Computed values

When the (110) surface of HfZr3VN5 (space group I4mm) (4.5 Å film) is calculated with r2SCAN (remark: not the ground state), the vacuum work function is 2.66 eV.
When a (100)-oriented Y4InSe3 surface (space group I4/mmm) (8.7-Å-thick slab) is calculated with HSE06, the vacuum work function is 3.20 eV.
When the (100) surface of W2RuPt (space group I4/mmm) (7.8 Å film) is calculated with r2SCAN+SOC, the vacuum work function is 4.77 eV.
When a (110) thin film of Ir2ZnAl (~13 Å thick, outermost Ir replaced by Cu) is calculated with r2SCAN, the vacuum work function is 4.75 eV.
When the (10-10) surface of MgLaCu2Ga2 (space group P-3m1) (11.0 Å film) is calculated with BLYP, the vacuum work function is 3.62 eV.
We ran r2SCAN+SOC on a (110)-oriented La2ZnIn surface (space group P4/mmm) (13.3-Å-thick slab) and found that its vacuum work function is 3.14 eV.
When a (110)-oriented MoNiCu2 surface (space group P4mm) (9.1-Å-thick slab) is calculated with r2SCAN, the vacuum work function is 4.42 eV.
We ran optB88-vdW on a (100)-oriented SrRhGa surface (space group P4/nmm) (17.4-Å-thick slab) (remark: doubtful) and found that its vacuum work function is 2.57 eV.
As measured, Ir (Fm-3m) has a work function of 5.27 eV (thermionic). We ran v2-sregTM on a (311)-oriented fcc Ir surface (space group Fm-3m) (3.5-Å-thick slab) and found that its vacuum work function is 5.21 eV.
When V_Sb^0 in a sheet of GaAl3N3Sb (32-atom host supercell) is calculated with PBEsol (remark: doubtful), the vacuum work function is 4.44 eV.
When a (111)-oriented Ti3Ga surface (space group Pm-3m) (9.2-Å-thick slab) is calculated with HSE06, the vacuum work function is 4.28 eV.
In the lab, the (001) surface of Ta (Im-3m) shows a work function of 4.15 eV (single crystal, (001) face). When a (001)-oriented Ta surface (space group Im-3m) (14.8-Å-thick slab) is calculated with r2SCAN, the vacuum work function is 3.76 eV.
We ran BEEF-vdW on a (101)-oriented Ca5Ag4Zn surface (space group P4/mmm) (3.6-Å-thick slab) and found that its vacuum work function is 3.23 eV.
We ran r2SCAN+rVV10 on a (10-10)-oriented NbPdSi surface (space group P-62m) (3.7-Å-thick slab) and found that its vacuum work function is 4.67 eV.
We ran r2SCAN on a (001)-oriented Fe2Pd6Au surface (space group Fmmm) (11.7-Å-thick slab) and found that its vacuum work function is 4.74 eV.
We ran r2SCAN+SOC on a (100)-oriented Y2ZrP3 surface (space group I4/mmm) (7.7-Å-thick slab) and found that its vacuum work function is 3.62 eV.
We ran SCAN+rVV10 on a (110)-oriented MgLa2Zn surface (space group Fm-3m) (13.4-Å-thick slab) and found that its vacuum work function is 3.40 eV.
When a (110)-oriented Ag3Cu2 surface (space group P4mm) (8.1-Å-thick slab) is calculated with LDA, the vacuum work function is 4.84 eV.
We ran BEEF-vdW on a (110) thin film of Sr4RhAg2 (slab thickness of about 13 Å, surface indexed in the ordered cell) and found that its vacuum work function is 2.81 eV.
When a (110)-oriented Pd3Te2 surface (space group Cmcm) (7.4-Å-thick slab) is calculated with r2SCAN, the vacuum work function is 4.72 eV.
We ran r2SCAN on a (11-20)-oriented Mg3Hf2 surface (space group R-3m) (9.5-Å-thick slab) and found that its vacuum work function is 3.42 eV.
We ran r2SCAN+SOC on a (100)-oriented IrRh3 surface (space group I4/mmm) (9.5-Å-thick slab) and found that its vacuum work function is 5.22 eV.
We ran SOGGA on a (100)-oriented Y4N3 surface (space group I4/mmm) (4.9-Å-thick slab) and found that its vacuum work function is 2.25 eV.
We ran r2SCAN+D3(BJ) on the (110) surface of Rh8Al (space group I4/mmm) (22.7 Å film) and found that its vacuum work function is 4.95 eV.
When a (110)-oriented Fe5Co4 surface (space group I4/mmm) (5.9-Å-thick slab) is calculated with r2SCAN, the vacuum work function is 4.90 eV.
When the (100) surface of YFePdSi2 (space group I-4m2) (11.8 Å film) is calculated with HISS (remark: doubtful), the vacuum work function is 4.23 eV.
When a (111)-oriented Pd2P surface (space group Fm-3m) (9.8-Å-thick slab) is calculated with BEEF-vdW, the vacuum work function is 4.61 eV.
When a (11-20)-oriented ScSe surface (space group P-6m2) (16.3-Å-thick slab) is calculated with rev-vdW-DF2, the vacuum work function is 3.66 eV.
When Ti substituting for V (13-fold site) in a sheet of V3S2 (16.7% Ti) is calculated with PBEsol (remark: doubtful), the vacuum work function is 4.29 eV.
When a (001)-oriented PtCuAl4 surface (space group C2/m) (7.0-Å-thick slab) is calculated with HSE06 (remark: doubtful), the vacuum work function is 4.47 eV.
We ran SCAN+rVV10 on a (100)-oriented MoNi5 surface (space group Cmmm) (5.3-Å-thick slab) and found that its vacuum work function is 4.84 eV.
When a (001) thin film of ZrAgAl (ca. 11 Å thick, in the ordered crystal's own setting, outermost Ag sites occupied by Cu) is calculated with HSE06, the vacuum work function is 3.77 eV.